In2PbCl2Br2 in C2/m, -1.2% biaxial strain in the (001) plane by optB88-vdW -> calculated energy gap 1.8 eV
Sn2TiTe2Se4 in C2/m, (001) biaxial strain, ε = -2% by HSE06 -> calculated energy gap 0.0 eV
C16H24B2P2 in P-1 by GLLB-SC -> calculated energy gap 6.0 eV
ScGe2SbTe5 in P3m1, +2% biaxial strain in the (0001) plane, other dimensions held by HSE06 -> calculated energy gap 0.7 eV
Mg3Al2P4 in C2/c, under 3 GPa pressure by DD-PBE0 -> calculated energy gap 1.8 eV
CClN in Imm2 by HSE03 -> calculated energy gap 6.6 eV
W5TaNi2 in P-4m2 by HSEsol -> calculated energy gap 0.0 eV
Fe7Pt2Co5 in P4/mmm by TASK -> calculated energy gap 0.0 eV
Fr2ZrH6 in P-3m1 by HSE06 -> calculated energy gap 2.8 eV
Y3ScIn4 in Im-3m by HSE06 -> calculated energy gap 0.0 eV
AuCuPdSn in Ama2 by vdW-DF-cx -> calculated energy gap 0.0 eV
TiNbO4 in I-4m2, sheared by +4.5% between the [100] and [001] axes by PBEsol -> calculated energy gap 0.0 eV
MgAg2SiTe4 in I-42m, -1.5% uniaxial strain along [110], other dimensions held by M08-SO -> calculated energy gap 3.0 eV
YCoZn4 in F-43m by optPBE-vdW -> calculated energy gap 0.2 eV
Ba2Au6Tl5Pb in Pm by AM05 -> calculated energy gap 0.0 eV
niobium(V) oxybromide in Aem2 by HSE06+D3 -> calculated energy gap 3.0 eV